DFT results

monoclinic K3NaCu4S4 (C2/m, no. 12) / HSE06 / mean distance from K to its 12 nearest neighbours: 3.277 Å / mean distance from Na to its 12 nearest neighbours: 3.179 Å